DFT results

PBE gives the tetragonal Co2NiSi6(100) surface in No. 139 (t_film = 3.8 Å) a surface energy of 1.50 J/m2.

MACE-MPA-0 (machine-learned potential) gives the hexagonal InAlO3(10-10) surface in No. 194 (t_film = 8.5 Å) a surface energy of 0.88 J/m2.

PBE predicts that the WC-type molybdenum phosphide(11-20) surface (t_film = 11.2 Å) (remark: doubtful: it includes the strain energy of another functional's geometry) has a surface energy of 2.44 J/m2.

LDA predicts that the (11-20) surface of Ga2AlAs3 in P3m1 (4.0 Å film) (remark: doubtful: it includes the strain energy of another functional's geometry) has a surface energy of 0.69 J/m2.